Computed values

| Compound | Space group | Case | Method | Remark | Result |
|---|---|---|---|---|---|
| wurtzite GaN | P63mc | Rh on Ga's site, net spin 0 μB at charge +2 and 1 μB at charge +1 | HISS | such values missed their lab check | vertical photoluminescence energy for electron capture at charge +2 2.34 eV; vertical defect-to-conduction-band transition energy, initial charge +1 3.72 eV; vertical emission energy for radiative hole capture at charge state +1 0.34 eV; vertical absorption energy for exciting a valence band electron to the defect at charge +2 1.72 eV |
| beta-Si3N4 | - | nitrogen-site germanium, N site with Si coordination number 3 and average bond distance 1.74 Å, supercell moment 0 μB for charge +3, 1 μB for charge +2, metastable atomic arrangement for charge +2 | DFT (r2SCAN) | it has rearranged away from the named sites; one charge is never the lowest (negative U); such energies were too low in their lab check | vertical photoluminescence energy for electron capture at charge +3 3.43 eV; vertical absorption energy for exciting a valence band electron to the defect at charge +3 1.56 eV |
| 4H-SiC | - | pair made of a silicon-site vacancy and silicon-site boron, Si(h)–Si(h) pair, M = 1 μB (q = 0), M = 0 μB (q = -1) | hybrid DFT (HSE06) | the same atoms are lower as another defect; may be a broken-symmetry spin state; the spin is unsure; such energies were too low in their lab check | vertical photoluminescence energy for electron capture at charge 0 1.46 eV; vertical defect-to-conduction-band transition energy, initial charge -1 2.56 eV; vertical emission energy for radiative hole capture at charge state -1 0.58 eV; vertical absorption energy for exciting a valence band electron to the defect at charge 0 1.68 eV |
| zinc-blende Si0.5Ge0.5 | - | silicon interstitial, atomically ordered alloy, net magnetization 0 μB/cell (q = +2), 1 μB/cell (q = +1) | HISS | it has rearranged away from the named sites; one charge is never the lowest (negative U); such values missed their lab check | vertical photoluminescence energy for electron capture at charge +2 0.33 eV; vertical absorption energy for exciting a valence band electron to the defect at charge +2 1.02 eV |